Simulation summary

Within LDA on r2SCAN+rVV10 geometries, a 180° domain wall on the (110) plane of Pca2_1 HfO₂ (with the tetragonal pattern reversed and the polar layers shifted by half a cell) (remark: not checked against measurements) is found to have a wall energy of 778.5 mJ/m² and a barrier for the whole wall to move one step (with oxygen staying in its cation tetrahedron) of 143.0 mJ/m². a 180° domain wall on the (100) plane of Pca2_1 ZrO₂ (with the tetragonal pattern reversed and the polar layers in register, strained across the polar axis by +1.5% along a and 0% along b) was studied in LDA on r2SCAN+rVV10 geometries (remark: not checked against measurements), where its wall energy equals 241.3 mJ/m² and its barrier for the whole wall to move one step (with oxygen crossing the cation plane) equals 29.3 mJ/m².